First-principles data

Sr2SbCl (I41/amd) was studied in r2SCAN, where its density ρ equals 3.97 g/cm³, its energy relative to competing phases equals 55 meV atom⁻¹ and its energy of cohesion equals 3.71 eV/atom.

Ca4ZnO5 (No. 12) was studied in r2SCAN, where its density ρ equals 3.94 g/cm³, its energy relative to competing phases equals 62 meV atom⁻¹ and its energy of cohesion equals 5.23 eV/atom.